compound	system	theory	remark	result
bare (111)-oriented iridium surface	ordered monolayer of the thiol C12H23F3S (R-SH → RS* + ½ H2, R = 12,12,12-trifluorododecyl)	r2SCAN+rVV10 on rev-vdW-DF2 geometries	not checked against measurements; a thicker slab probably binds a little more strongly; a small difference, which magnifies errors	reaction energy per added molecule (on going from 3.14 to 3.93 per nm², negative if favourable) -2.9 eV; reaction energy per added molecule (on going from 3.93 to 4.49 per nm², negative if favourable) -2.2 eV
bare (111)-oriented aluminum surface	ordered monolayer of the phosphonic acid C8H19O3P (R-PO(OH)2 → RPO3* + H2, R = octyl)	BEEF-vdW on rev-vdW-DF2 geometries	not checked against measurements; a thicker slab binds a little more weakly; a small difference, which magnifies errors	reaction energy per added molecule (on going from 3.63 to 4.15 per nm², negative if favourable) -3.0 eV
bare tetragonal SrTiO3(001), TiO2-ended	ordered monolayer of the sulfonic acid C12H26O3S (R-SO3H → RSO3* + H*, R = dodecyl, H* on a surface anion)	r2SCAN+rVV10 on rev-vdW-DF2 geometries	not checked against measurements; a small difference, which magnifies errors	reaction energy per added molecule (on going from 2.20 to 3.30 per nm², negative if favourable) -4.3 eV; reaction energy per added molecule (on going from 3.30 to 4.95 per nm², negative if favourable) -1.8 eV
bare NiAl(110)	ordered monolayer of the thiol C11H25NS (R-SH → RS* + ½ H2, R = 11-aminoundecyl)	rev-vdW-DF2	not checked against measurements; a small difference, which magnifies errors	reaction energy per added molecule (on going from 3.46 to 4.33 per nm², negative if favourable) -2.0 eV
bare (111)-oriented platinum surface	ordered monolayer of the carboxylic acid C12H22O2 (R-COOH → RCOO* + ½ H2, R = undec-10-enyl)	r2SCAN+rVV10 on rev-vdW-DF2 geometries	not checked against measurements; a small difference, which magnifies errors	reaction energy per added molecule (on going from 3.75 to 4.28 per nm², negative if favourable) -1.9 eV; reaction energy per added molecule (on going from 4.28 to 5.00 per nm², negative if favourable) -1.0 eV
adsorbate-free GaN(10-10)	ordered monolayer of the sulfonic acid C18H38O3S (R-SO3H → RSO3* + H*, R = octadecyl, H* on a surface anion)	BEEF-vdW on rev-vdW-DF2 geometries	not checked against measurements; a small difference, which magnifies errors	reaction energy per added molecule (on going from 2.43 to 3.04 per nm², negative if favourable) -5.4 eV; reaction energy per added molecule (on going from 3.04 to 4.06 per nm², negative if favourable) -2.5 eV
bare Au(111)	ordered monolayer of the alcohol C4H10O (R-OH → RO* + ½ H2, R = butyl)	rev-vdW-DF2	not checked against measurements; without the herringbone reconstruction; a small difference, which magnifies errors	reaction energy per added molecule (on going from 3.92 to 4.58 per nm², negative if favourable) 0.5 eV; reaction energy per added molecule (on going from 4.58 to 5.49 per nm², negative if favourable) 0.8 eV
clean rutile TiO2(110) slab	ordered monolayer of the thiol C7H8S (R-SH → RS* + H*, R = benzyl, H* on a surface anion)	BEEF-vdW on rev-vdW-DF2 geometries	not checked against measurements; sensitive to the slab's thickness; a small difference, which magnifies errors; at one density or more, not every molecule is bonded to the surface; at one density or more, protons moved, so the layer isn't quite the equation's product	reaction energy per added molecule (on going from 3.49 to 5.23 per nm², negative if favourable) 0.1 eV
bare (110)-oriented tantalum surface	ordered monolayer of the amine C6H7N (R-NH2 → RNH2*, R = phenyl)	rev-vdW-DF2	not checked against measurements; a small difference, which magnifies errors; at one density or more, not every molecule is bonded to the surface; at one density or more, a ring has leant over, and binds through its carbons	reaction energy per added molecule (on going from 3.72 to 4.35 per nm², negative if favourable) -1.5 eV; reaction energy per added molecule (on going from 4.35 to 5.21 per nm², negative if favourable) 3.6 eV
clean rutile SnO2(110) slab	ordered monolayer of the carboxylic acid C12H24O2 (R-COOH → RCOO* + H*, R = undecyl, H* on a surface anion)	optB88-vdW on rev-vdW-DF2 geometries	not checked against measurements; sensitive to the slab's thickness; a small difference, which magnifies errors; at one density or more, not every molecule is bonded to the surface; at one density or more, protons moved, so the layer isn't quite the equation's product	reaction energy per added molecule (on going from 3.11 to 4.66 per nm², negative if favourable) -2.2 eV
bare (111)-oriented silver surface	ordered monolayer of the phosphonic acid C7H9O3P (R-PO(OH)2 → RPO3H* + ½ H2, R = benzyl)	r2SCAN+rVV10 on rev-vdW-DF2 geometries	not checked against measurements; a small difference, which magnifies errors	reaction energy per added molecule (on going from 3.47 to 3.97 per nm², negative if favourable) -1.5 eV; reaction energy per added molecule (on going from 3.97 to 4.63 per nm², negative if favourable) -1.9 eV
bare wurtzite ZnO(10-10)	ordered monolayer of the phosphonic acid C11H23O3P (R-PO(OH)2 → RPO3H* + H*, R = undec-10-enyl, H* on a surface anion)	BEEF-vdW on rev-vdW-DF2 geometries	not checked against measurements; a small difference, which magnifies errors; at one density or more, a proton has passed between the heads, so the equation gives their average form	reaction energy per added molecule (on going from 2.98 to 3.98 per nm², negative if favourable) -1.7 eV
bare RuAl(110)	ordered monolayer of the alcohol C8H18O (R-OH → RO* + ½ H2, R = octyl)	BEEF-vdW on rev-vdW-DF2 geometries	not checked against measurements; r2SCAN+rVV10's magnetism here may be an artefact; a small difference, which magnifies errors	reaction energy per added molecule (on going from 3.19 to 3.99 per nm², negative if favourable) -1.8 eV; reaction energy per added molecule (on going from 3.99 to 5.32 per nm², negative if favourable) -0.2 eV
bare (111)-oriented nickel surface	ordered monolayer of the thiol C18H38S (R-SH → RS* + ½ H2, R = octadecyl)	optB88-vdW on rev-vdW-DF2 geometries	not checked against measurements; a small difference, which magnifies errors	reaction energy per added molecule (on going from 3.85 to 4.81 per nm², negative if favourable) -3.9 eV; reaction energy per added molecule (on going from 4.81 to 5.50 per nm², negative if favourable) -3.8 eV
clean rutile GeO2(110) slab	ordered monolayer of the amine C4H11N (R-NH2 → RNH2*, R = butyl)	rev-vdW-DF2	not checked against measurements; sensitive to the slab's thickness; a small difference, which magnifies errors; at one density or more, not every molecule is bonded to the surface	reaction energy per added molecule (on going from 3.74 to 4.20 per nm², negative if favourable) -0.7 eV
unmodified ZrO2(001) in the monoclinic phase	ordered monolayer of the phosphonic acid C10H6F17O3P (R-PO(OH)2 → RPO3H* + H*, R = 1H,1H,2H,2H-perfluorodecyl, H* on a surface anion)	r2SCAN+rVV10 on rev-vdW-DF2 geometries	not checked against measurements; the surface may rebuild to a lower form; a small difference, which magnifies errors; at one density or more, protons moved, so the layer isn't quite the equation's product; at one density or more, includes a rearrangement of the surface; at one density or more, the reference surface relaxed to a lower form	reaction energy per added molecule (on going from 1.86 to 2.48 per nm², negative if favourable) -4.0 eV